Computed values

| formula | case | theory | remark | log10(reaction probability per collision from the gas) at 300 °C, site blocking by the layer ignored |
|---|---|---|---|---|
| the reaction CH3CH2OH* → CH2CH2OH* + H* on Ru(0001) precovered with 2.0 CH2CHCHCH2 per nm² | 1.02 nm² cell | harmonic transition-state theory on optB88-vdW//rev-vdW-DF2 | the same calculation in rev-vdW-DF2 missed its lab check on clean surfaces' barriers; any barrier to entering the layer is left out | -4.9 |